First-principles data

According to PBEsol, ZnLiKS2 (I-4m2, #119) has a volume per atom of 19.8 Å^3/atom.